First-principles data

Compound, Case, Functional, Remark, Result
"acetic-acid-assisted wet-etch step in which water cleaves the Si-O bond of Si(OSiH3)2F-OSiH3, a cluster representing SiO2", "3 further explicit waters, etchant at 1 mol/L, associative path", r2SCAN-D4/SMD//B3LYP-D4, this method missed its lab check; the change with temperature is unreliable, log10(k_Eyring/s⁻¹) per bond at 80 °C with 1 mol/L etchant 3.1
O vacancy in the interfacial region between an amorphous Al2O3 film and the SnO(001) substrate, "7.6 Å into the SnO from interface 1, total charge +1, reaction: H in the O vacancy → the vacancy + H on a nearby anion", r2SCAN+rVV10, one path at one site in one model; not checked against measurements, forward activation energy 1.71 eV; barrier height for the reverse reaction 0.59 eV; reaction energy 1.13 eV